r²SCAN gives a neutral palladium vacancy (site 1 of 5) in HfMnPd14 (P4/mmm, #123) (32-atom cell, chemical potentials of the pure elements) (remark: doubtful: it includes the strain energy of another functional's geometry) an E_form of 1.31 eV.